DFT results

an As vacancy near the interface of Al2O3 on cation-terminated In0.5Ga0.5As(001), 2.0 Å into the In0.5Ga0.5As from interface 1, the upper cation-terminated (001) face of In0.5Ga0.5As against Al2O3, at a site bonded to 2 Ga + 2 In
functional: DFT-r2SCAN
remark: one site in one model; one charge is only metastable; the same calculation in HSE06 missed its lab check
energy of the +3/+2 transition level relative to the valence-band edge of In0.5Ga0.5As: -0.05 eV

gallium vacancy near the heterointerface of pseudomorphic In0.5Ga0.5As grown on InP(001), 8.1 Å deep in In0.5Ga0.5As, measured from interface 1, 4-fold coordinated by As
functional: DFT-HSE06
remark: one site in one model; one charge is only metastable; the defect moves or rebonds away from this site; not converged with the cell's size; this method missed its lab check
energy of the +3/+1 transition level relative to the valence-band edge of In0.5Ga0.5As: -0.20 eV
(+3/+1) charge transition level below the CBM of In0.5Ga0.5As: 0.71 eV
energy of the +3/+1 transition level relative to the valence-band edge of InP: 0.26 eV
(+3/+1) charge transition level below the CBM of InP: 1.06 eV
energy of the +2/+1 transition level relative to the valence-band edge of In0.5Ga0.5As: -0.55 eV
(+2/+1) charge transition level below the CBM of In0.5Ga0.5As: 1.07 eV